Calculated properties

According to r2SCAN+rVV10, a slab of AlN(0001) passivated with NH2 on ¾ of its uppermost Al atoms and NH3 on the remaining ¼, after one-for-one replacement of NH2 by F to a coverage of 9.0 F/nm² (simulation cell with a 1.00 nm² cross-section parallel to the surface) (remark: from a provisional projection; the polar slab has an unscreened field) has a bond-averaged F-Al ICOHP for added F atoms with Al coordination number 1 of -7.48 eV and a mean ICOBI per F–Al bond, added F with 1 Al neighbours of 0.59.